Calculated properties

Q: What does PBEsol give for Ti_Hf (next to 1 C and 5 N) in tetragonal Hf2ZrCN2 (I4mm) (x_Ti = 10%)?
A: The density of states within about 0.4 eV of the Fermi level is 0.253 states/eV per atom.

Task: estimate the rev-vdW-DF2 result for orthorhombic AgCd2AlTe4 (Pmm2).
Answer: density of states within about 0.4 eV of the Fermi level 0.044 states/eV per atom

Q: What does PBE give for neutral P_N in trigonal Ga2NP (P3m1) (36-atom supercell at -4.5% (0001) epitaxial strain) (remark: doubtful: the average over energy may be far from the value at the Fermi level itself, and can even change the other way)?
A: The density of states within about 0.4 eV of the Fermi level is 0.094 states/eV per atom.

Task: estimate the LDA result for Au substituting for Cu (next to 8 Cu and 4 Ni) in CoNiCu2 (P4mm) (under -3.6% of biaxial strain in the (001) plane, 1 in 18).
Answer: density of states within about 0.4 eV of the Fermi level 0.832 states/eV per atom, spin polarisation near the Fermi level -44.67 %, net spin moment of the cell 17.25 μB and largest spin moment on one atom 1.494 μB

Task: estimate the r2SCAN result for Nb substituting for Re (next to 3 As, 3 Re and 3 S) in Re4As6S3 (R3m) (1 in 8).
Answer: density of states within about 0.4 eV of the Fermi level 0.233 states/eV per atom

Q: What does LDA give for monoclinic BAlAsSb (Cm)?
A: The density of states within about 0.4 eV of the Fermi level is 0.065 states/eV per atom.

Task: estimate the PBE result for rhombohedral MgNi4O5 (R-3m).
Answer: density of states within about 0.4 eV of the Fermi level 0.362 states/eV per atom, spin polarisation near the Fermi level -6.16 % and largest spin moment on one atom 1.514 μB

Q: What does PBE give for CuAl7 (R-3m)?
A: The density of states within about 0.4 eV of the Fermi level is 0.370 states/eV per atom.

Task: estimate the r2SCAN+rVV10 result for trigonal HfPt2Se6 (P-3m1).
Answer: density of states within about 0.4 eV of the Fermi level 0.129 states/eV per atom

Q: What does PBE give for BaNb3O6 (R3m)?
A: The density of states within about 0.4 eV of the Fermi level is 0.398 states/eV per atom.

Task: estimate the LDA result for Ge_Si (next to 3 Ni and 6 Pd) in hexagonal PdNiSi (P-62m) (x_Ge = 16.7%).
Answer: density of states within about 0.4 eV of the Fermi level 0.283 states/eV per atom

Q: What does LDA give for neutral N_i in rock-salt hafnium mononitride (32-site supercell)?
A: The density of states within about 0.4 eV of the Fermi level is 0.282 states/eV per atom.

Task: estimate the PBE result for orthorhombic W3Fe3Ge2 (Pmmm).
Answer: density of states within about 0.4 eV of the Fermi level 0.804 states/eV per atom, spin polarisation near the Fermi level -29.36 % and largest spin moment on one atom 2.247 μB

Q: What does PBE give for monoclinic Cd3Mn2ZnO6 (Cm) (remark: doubtful)?
A: The density of states within about 0.4 eV of the Fermi level is 0.172 states/eV per atom and the spin polarisation near the Fermi level is 69.48 %.

Task: estimate the PBEsol result for orthorhombic Zr2CoNi3Si4 (C222).
Answer: density of states within about 0.4 eV of the Fermi level 0.603 states/eV per atom, spin polarisation near the Fermi level 0.14 % and largest spin moment on one atom 0.535 μB

Task: estimate the PBEsol result for monoclinic Ir9Ag2Cu (Pm).
Answer: density of states within about 0.4 eV of the Fermi level 0.995 states/eV per atom